Compound, Symmetry, Theory, Calculated band gap [eV]
yttrium bismuth oxide (Y3BiO3), No. 12, hybrid DFT (HSE06), 0.7
K4H2S, I41/amd, hybrid DFT (HSE06), 4.3
Ta-Fe-In compound Ta3Fe8In, No. 156, hybrid DFT (HSE06), 0.0
LiBSe3, P-1, hybrid DFT (HSE06), 2.3
K2Ir(NH3)Cl5, No. 62, hybrid DFT (HSE06), 3.5
Li2PbSnSeS3, No. 8, hybrid DFT (HSE06), 2.7
In-Ga-Sn compound InGa3Sn, No. 2, DFT (r2SCAN), 0.0
Y8Sn3GeTe4, No. 166, hybrid DFT (HSE06), 0.0
lanthanum rhodium gallium silicide (La3RhGa3Si2), No. 189, DFT (r2SCAN), 0.0
La4SiTe3, I4/mmm, hybrid DFT (HSE06), 0.0
C4H4AgN3O2, No. 29, hybrid DFT (HSE06), 5.2
CeGdS3, Pnma, DFT (r2SCAN), 0.2